Computed values

When Cu on the Ni site at the (111) twin boundary in MnP-type NiSi (0.88 solute atoms per nm²) is calculated with r2SCAN (remark: not checked against measurements), the energy of segregation from the same kind of site in bulk NiSi to the most stable site (negative if bound) is -0.54 eV.